Simulation summary

At the SOGGA level, the (110) Ga4Ir2Sc3 surface [C2/m] (7.8 Å thick) shows a density of states within about 0.2 eV of the Fermi level of 0.678 states/eV per atom.
According to MS1, a 2D slab of Sn2Te3 [R-3m] (2-layer) (remark: doubtful) has a density of states within about 0.2 eV of the Fermi level of 0.504 states/eV per atom.
At the PBEsol level, the (10-10) surface of Pt3GeBi5 [P31m] (22.7 Å film) shows a density of states within about 0.2 eV of the Fermi level of 0.496 states/eV per atom.
At the r2SCAN+SOC level, the (110) surface of IrGe2 [Fm-3m] (4.2 Å film) shows a density of states within about 0.2 eV of the Fermi level of 0.494 states/eV per atom.
At the r²SCAN level, a slab model of the (100) surface of rhodium monoarsenide (thickness ≈ 11 Å, Sb substituted for the outermost As) shows a density of states within about 0.2 eV of the Fermi level of 0.608 states/eV per atom.
According to BEEF-vdW, a slab model of the (100) surface of Ni4Pd4Rh (ca. 8 Å thick, in the ordered crystal's own setting, outermost Ni sites occupied by Co) (remark: doubtful: the average over energy may be far from the value at the Fermi level itself, and can even change the other way) has a density of states within about 0.2 eV of the Fermi level of 1.195 states/eV per atom.
According to LDA, the (100) surface of Sc5GeTe4 [I4/m] (9.1 Å film) has a density of states within about 0.2 eV of the Fermi level of 0.665 states/eV per atom.
According to PBEsol+U+SOC, ZnAgGd2 [P4/mmm] has a density of states within about 0.2 eV of the Fermi level of 0.716 states/eV per atom, a largest spin moment on one atom of 6.987 μB and a largest orbital moment on one atom, in size of 0.007 μB.